Calculations on Ba4C4BrCl in C2, no. 5 with vdW-DF-cx yield a Ba2C2Br–Ba2C2Cl mixing energy (C2/c endmembers as reference) of 2.438 meV/atom.